Compound	Symmetry	System	experiment	Functional	Remark	Result
an isolated pair of neutral Cs and Tl atoms	-	lowest electronic state found, relative to the separate atoms	-	scalar-relativistic MP2	not checked against measurements	interaction potential at an internuclear distance of 1 Å 386.9 eV; interaction potential at an internuclear distance of 1.1 Å 250.5 eV
ionization of [Ru(NH3)(H2O)5]²⁺ in water to H⁺ and the conjugate base [Ru(NH3)(OH)(H2O)4]⁺	-	-	-	ωB97M-V/SMD//B3LYP-D4 with 12 explicit outer waters	this method missed its lab check; the method's mean absolute error on like measurements is 1.6 log units	acid ionization constant (pK_a) at 25 °C 8.9; standard Gibbs free energy of reaction at 25 °C 50.7 kJ/mol
wurtzite-type AlN containing Hf at 12.5% of cation sites and charge-balancing cation vacancies at 4.17% of cation sites	-	0 GPa, Al40Hf6N48 quasirandom supercell, single configuration, one polar domain	-	DFT-PBEsol	not checked against measurements	e33 2.58 C/m2; e31 -0.62 C/m2; e15 -0.26 C/m2; effective piezoelectric stress coefficient e31,f of a clamped film -1.85 C/m2
zirconium trialuminide	#139	(112) face, outer planes as cut: Al2/Zr/Al/Al2 at depths of 0.0/0.6/0.7/1.3 Å, axes: 4.0 × 4.0 × 17.3 Å	ZrAl3 (phase not stated): work function = 3.31 eV (1400 K, approximate)	RPBE//rev-vdW-DF2	not checked against measurements	electron work function 4.1 eV
gas-phase reaction Ru(chd)(CO)2 + SiH3OH → RuH(OSiH3)(chd)(CO)2	-	second reactant: a molecular model of a lone silanol, in its smallest model; surface modeled: silica; chd: 1,3-cyclohexadiene	-	ωB97X-D3(BJ)	the path may end in a higher isomer of the product	distance in the product between the formerly bonded H and O atoms 3.66 Å; H–O Mayer bond order in the product (broken bond) 0.02; product Ru-H bond length (bond formed by the reaction) 1.59 Å; Mayer bond order (MBO) of the newly formed Ru–H bond in the product 0.79; product Ru-O bond length (bond formed by the reaction) 2.13 Å; Mayer bond order (MBO) of the newly formed Ru–O bond in the product 0.59
Si(110) surface with all other sites capped by H	-	cell's unreacted Si-H bonds (9, held in place) around the step SiH3* → SiH* + H2(g) (at two bonded surface atoms (Si-SiH3 and Si-H)), supercell cross-section 1.3 nm²	-	PBEsol Born charges	not checked against measurements; the product may have lower forms; rough, from few k-points	total integrated IR intensity of their stretching bands after the step (out-of-plane polarization) 49 km/mol
In2O3 (amorphous)	-	O atom (of a hydroxyl; neighbours In at 2.18 Å (which has 6 O), In at 2.18 Å (5 O), In at 2.57 Å (6 O); H at 0.970 Å; 0.97 Å from the defect) at interstitial H (charge +1; as a hydroxyl; nearest metals In at 2.6 Å, In at 2.6 Å, In at 2.8 Å, In at 2.8 Å and In at 3.5 Å)	-	r2SCAN with a full core hole	such values missed their lab check; a learned potential made the glass	O K-edge XANES onset shift (same atom, with defect minus without) 2.36 eV; E_centroid(with defect) − E_centroid(without defect) for the same atom's O K-edge absorption 0.69 eV
aqueous conversion of [B(C2O4)(OH)(H2O)] (tetrahedral, singlet, ligand bound by 2 carboxyl O) to [B(C2HO4)(OH)2(H2O)] (tetrahedral, singlet, ligand bound by 1 carboxyl O, protonated at carboxyl O)	-	balanced by liquid water; ligand, in any protonation state: oxalate	-	LC-ωPBE-D3(BJ)/SMD//B3LYP-D4 with no outer waters	not checked against measurements	standard Gibbs energy difference (products − reactants) at 25 °C 38.4 kJ/mol
HZO	#65	point defect H_O, occupying the 4g lattice site, which has 1 hafnium and 2 zirconium nearest neighbours at 2.10 Å on average	-	DD-RSH-CAM	the carriers may be the host's own; this method missed its lab check on levels	spectral width of the emission at T = 300 K (h⁺ capture, initial q = 0) 0.73 eV
BPSG with an atomic ratio B:P:Si = 3:2:14 (modeled as Si28B6P4O75)	-	reaction P-O + NH3 → P-NH2 + H-O of one molecule with one P-O bond, single site chosen for low TS energy, bond length: 1.56 Å, attacked P coordination: 4 O, leaving O coordination: 1 B + 1 P, bond angle at that O: 110°	-	PBE0-D3(BJ) on r2SCAN+rVV10 geometries	barely checked against measurements; the glass is a bond-switching model; other bonds change too; probably about 0.2 eV too low, to judge by coupled cluster on molecules; the highest of 2 saddles	barrier height from the molecule's lowest-energy configuration adjacent to the bond 1.30 eV
monoclinic hafnium oxide	-	nearest-neighbor Va_O–La_Hf pair, charge -2, spin 1/2, on the O site with 3 Hf at a mean 2.08 Å, about C1 symmetry, nucleus: La with 7 O at 2.25 to 3.15 Å, part of the defect, 3.49 Å from the atom with the most spin	-	DD-PBE0 on HSE06 geometries	hardly checked against measurements for such a metal; the isotropic part lacks core polarization	isotropic hyperfine constant a_iso of ¹³⁹La -27.8 MHz; lanthanum-139 axial hyperfine parameter b (with A∥ = a + 2b) 6.03 MHz
the gas-phase dissociative ionization e⁻ + Hf(SMe)4 → Hf(SMe)3 + SMe⁺ + 2 e⁻	-	-	-	B2GP-PLYP-D3(BJ)//ωB97X-D3(BJ)	not checked against measurements	thermodynamic threshold energy at 0 K 13.27 eV
bare (0001)-oriented ruthenium surface	-	N atom (bonded to 2 C and Zr, and to Ru of the surface; one of 3 alike) of intact adsorbed Zr(NMe2)4, adsorbate coverage of 0.99 per nm²	-	r2SCAN ΔSCF on r2SCAN+rVV10 geometries	not checked against measurements	shift in nitrogen 1s binding energy from that of nitrogen bonded to 2 C and Zr in gaseous tetrakis(dimethylamino)zirconium, after addition of the adsorbate-free surface's work function 0.82 eV; initial-state part of the N 1s shift (relative to N bonded to 2 C and Zr in gaseous Zr(NMe2)4, after adding the adsorbate-free surface's work function) 3.05 eV; final-state (screening) part of the N 1s shift (relative to N bonded to 2 C and Zr in gaseous Zr(NMe2)4, after adding the adsorbate-free surface's work function) -2.23 eV
clean (100)-oriented TiN surface	-	reaction Hf(NMe2)4 → C8H23HfN4* + H* (by C-H scission, with the H going to the surface's N; Hf(NMe2)4 = tetrakis(dimethylamido)hafnium), simulation cell cross-section 1.16 nm²	-	rev-vdW-DF2//r2SCAN+rVV10	not checked against measurements	reaction energy before product desorption, relative to the separated reactants -1.38 eV
InP(110) slab, initially bare, with F surface coverage of 1.4 atoms per square nanometre	-	1.47 nm^2 surface supercell	-	HSE06//r2SCAN+rVV10	r2SCAN+rVV10 missed its lab check on level shifts	HOMO level of the slab's upper half relative to vacuum -6.02 eV; E_LUMO − E_vac for the upper half of the slab -4.18 eV
peroxide center from intrinsic hole trapping (q = +2) in amorphous indium-gallium-zinc oxide with a metal atom ratio of 5:1:6	-	charge +2, as a peroxide ion, with O bonded to Zn at 1.91 Å, Zn at 2.06 Å, Zn at 2.36 Å, and O bonded to Ga at 1.92 Å, In at 2.42 Å	-	DFT-r2SCAN	a learned potential made the glass; the holes would rather be in the valence band	distance between the two bonded oxygen atoms 1.493 Å; harmonic frequency of the defect's highest localized mode with the host clamped 850 cm^-1; ⟨q_Bader⟩ of those O atoms -0.71 e
α-quartz SiO2	P3221	As on Si's site next to interstitial F, in its lowest form at each charge	-	DFT-HSE06	the supercell may bias an open shell's anisotropy; a charge isn't stable at this strain; not checked against measurements	CTL (+1/0) referenced to the valence band edge, +2% in-plane biaxial strain on (001) -0.112 eV
isolated neutral Al–Co diatomic system	-	lowest state identified, spin-unrestricted SCF	-	scalar-relativistic r2SCAN	-	mean-square total spin ⟨S²⟩ at a distance of 1 Å 0.24; mean-square total spin ⟨S²⟩ at a distance of 1.1 Å 0.20; mean-square total spin ⟨S²⟩ at a distance of 1.2 Å 0.15; mean-square total spin ⟨S²⟩ at a distance of 1.3 Å 0.00; mean-square total spin ⟨S²⟩ at a distance of 1.4 Å 2.04; mean-square total spin ⟨S²⟩ at a distance of 1.5 Å 2.06
neutral complex [Nb(C6H6O7)(OH)3] in water	-	distorted octahedral, singlet, ligand bound by 1 alcohol O and 2 carboxyl O, protonated at carboxyl O ×2; ligand, in any protonation state: citrate	-	ωB97M-V/SMD//B3LYP-D4 with no outer waters	-	IAO net charge q(Nb) 1.91 e; intrinsic atomic orbital charge on the citrate ligand -0.96 e; average IAO charge per hydroxide ligand -0.32 e; maximum hydrogen IAO charge 0.442 e
Al substituting for Hf paired with an O vacancy at the 180° domain wall on (010) in polar orthorhombic (Pca2₁) Hf0.5Zr0.5O2	-	with tetragonal displacements inverted across the wall and no slip of the polar layers, giving local Pbca order, alternating cation planes normal to c, defect associate of charge +1 occupying (0, 0, 0) and (-0.25, -0.25, 0.25) in reduced coordinates of the nonpolar parent, 3-fold oxygen site, 53 Å² of wall per associate, wall motion taking oxygen across the cation plane	-	HSE06 on r2SCAN+rVV10 geometries	not checked against measurements; uncorrected for its images' field, which can attract the wall	domain-wall step barrier through the defect, easier direction 0.521 eV; migration barrier for the domain-wall step through the defect, harder direction 0.529 eV; highest overall energy barrier for domain-wall motion past the defect in the easier direction 1.125 eV; maximum cumulative energy rise as the domain wall passes the defect, harder direction 1.166 eV
aqueous ligand exchange [Cr(H2O)6]³⁺ + C4H4O6²⁻ → [Cr(C4H4O6)(H2O)4]⁺ + 2 H2O	-	ligand, in any protonation state: L-tartrate	-	LC-ωPBE-D3(BJ)/SMD//B3LYP-D4 with no outer waters	the same calculation in ωB97M-V/SMD missed its lab check; the method's mean absolute error on like measurements is 8.8 log units	log stability constant (log₁₀ K) at 25 °C 22.7
bare Cu(111)	-	RuO4 adsorbed on a full inhibitor layer of benzotriazole (bound by benzotriazole → C6H4N3* + ½ H2; 4.7 per nm²), less one molecule per cell,, 1.48 nm² cell	-	optB88-vdW//r2SCAN+rVV10	not checked against measurements; it binds more strongly between the inhibitors; the adsorbed precursor is ionized, so this holds only at about one per cell	molecular ΔE_ads (negative for binding) -0.67 eV
Si0.5Ge0.5(100), with OH on each dimer's Si and H on its Ge, on alternate sides of the row	-	reaction O-H* + SiMe3(NMe2) → O-SiMe3* + HNMe2 (SiMe3(NMe2) = (dimethylamino)trimethylsilane), 1.22 nm² cell	-	optB88-vdW//r2SCAN+rVV10	not checked against measurements; one random arrangement of the alloy	reaction energy before product desorption, relative to the separated reactants -1.45 eV; ΔE_rxn (separated reactants → separated products) -1.05 eV; product desorption energy 0.40 eV
W (110), bare	-	reaction C5H13O2Si* + H2O → C5H14O3Si + H* at a full inhibitor layer of trimethoxy(propyl)silane (bound by Si(nPr)(OMe)3 → SiC5H13O2* + CH2O* + ½ H2; 2.0 per nm²), 1.48 nm² periodic slab, gas held at 10 Pa	-	transition-state theory on r2SCAN+rVV10	this method missed its lab check on layers' densities and losses; a lower path may exist; other bonds change too; the loss may only thin the layer; the reference surface relaxed to a lower form; with estimated vibrations	log10 of the site-normalized net reaction rate in s⁻¹ at 150 °C, with competing channels neglected -9.1; log10 of the site-normalized net reaction rate in s⁻¹ at 250 °C, with competing channels neglected -7.2; log10 of the site-normalized net reaction rate in s⁻¹ at 350 °C, with competing channels neglected -5.9; log10 of the site-normalized net reaction rate in s⁻¹ at 450 °C, with competing channels neglected -4.9
a free-standing (100) film of 6 cation layers cut from antipolar orthorhombic (Pbca) ZrO2	-	indexed on a 10.1 × 5.3 × 5.1 Å cell, 1×2 cell, bare	-	r2SCAN+rVV10	not checked against measurements	vertical distance from cation layer 1 to cation layer 2, counted from the surface and averaged over the upper and lower faces 2.275 Å; vertical distance from cation layer 2 to cation layer 3, counted from the surface and averaged over the upper and lower faces 2.715 Å; vertical distance from cation layer 3 to cation layer 4, counted from the surface and averaged over the upper and lower faces 2.320 Å
nickel monoaluminide	#221	[100] tensile test at a constant confining pressure of 4 GPa, other stresses relaxed, stress and strain measured from the hydrostatically compressed state	-	DFT-r2SCAN	-	volume change at 30% tensile strain 6.1 %; volume change at 32.5% tensile strain 7.3 %; volume change at 35% tensile strain 8.5 %; volume change at 37.5% tensile strain 9.9 %
the reaction cyclo[C(CCH)CHCHCHCHCH]* → cyclo[C(CCH)CCHCHCHCH]* + H* on Mo(110) precovered with 10.7 O per nm²	-	1.12 nm² cell	-	optB88-vdW//rev-vdW-DF2	the same calculation in rev-vdW-DF2 missed its lab check on clean surfaces' barriers; the layer has a lower arrangement that the search missed; the layer rearranges into a higher form than its reference, and a lower one may exist; any barrier to entering the layer is left out	E_TS relative to the gas-phase reactant -2.06 eV
amorphous Si3N4 with 4.3 NH2 and 4.3 NH per nm²	-	reaction NH2* + tBuCOOH → O2CtBu* + NH3 (tBuCOOH = pivalic acid), 1.16 nm² cell	-	r2SCAN+rVV10	not checked against measurements; its edge-sharing tetrahedra may be unusually reactive; one patch of a glass that a learned potential made; the slab has a lower form	reaction energy before product desorption, relative to the separated reactants -1.08 eV; ΔE_rxn (separated reactants → separated products) -0.66 eV; reaction energy from the separated reactants to the separated products, with the surface annealed -0.81 eV; product desorption energy 0.42 eV
aqueous cleavage of the Sn-O bond of Sn(OH)3-OGa(OH)2(H2O) (a cluster model of an oxide of In, Ga, Zn or Sn, such as IGZO or ITO) by OH⁻	-	3 more waters included explicitly, 1 mol dm⁻³ etchant, proceeds by hydrolysis	-	ωB97M-V/SMD//B3LYP-D4	this method missed its lab check; the change with temperature is unreliable; the metal has fewer neighbors than in many solids, so may react far more easily than its film; the metal may hold too few waters; ωB97M-V's barriers on metals are below measured ones; forms with a further bridge, which can be much lower, were left out	activation free energy at 80 °C (largest rise from the reactants or any earlier minimum) 47.1 kJ/mol; lg(k/s⁻¹) per bond from Eyring theory at 80 °C and c(etchant) = 1 mol/L 5.9
splitting of chemisorbed Rh(C2H4) into a rhodium adatom and adsorbed C2H4 on Rh(111)	-	-	-	r2SCAN+rVV10//rev-vdW-DF2	this method puts whole depositions too far uphill; the slab's lower magnetic state isn't used	Δ_rE for separately adsorbed species 0.32 eV
diffusion of the Sc vacancy along the coincidence interface of Al3Sc(111) with Ti-terminated TiN(111)	-	matched at 1:4 surface cells, rotated by 0°, TiN strained by -3.4% and -3.4%	-	RPBE	the same calculation in r2SCAN missed its lab check; an idealized interface	migration activation energy E_a,m parallel to [10-1] 2.11 eV; migration activation energy E_a,m parallel to [-12-1] 2.11 eV; excess migration barrier over bulk for the easiest direction -1.12 eV; migration barrier in the easiest direction minus the bulk's, plus the segregation energy -0.98 eV
pseudomorphic Nb on Ag(110)	-	-	-	r2SCAN+rVV10	-	coherency strain relative to fcc (110) with the same volume per atom (tensile positive) -1.8 %